Computed values

Formula & Space group & Case & Functional & Result \\
\hline
As1 B1 Ba3 O3(11$\bar{2}$4) slab & P6$_{3}$/mmc, No. 194 & terminated by BaO over BaBOAs, from the bulk band edges & HSE06 & electron affinity χ 0.67 eV \\
AgCuS (silver copper sulfide) & Pnma, No. 62 & substitutional Cl on the S site & HSE06 & E(1+/1-) - E$_{VBM}$ 0.84 eV; E$_{CBM}$ - E(1+/1-) 0.38 eV \\